DFT results

ordered Sn0.5Si2.5N4 in Pm
functional: DFT-r2SCAN
hole mass (harmonic mean over directions): 1.218 m_e
median energy of the optical transitions: 9.907 eV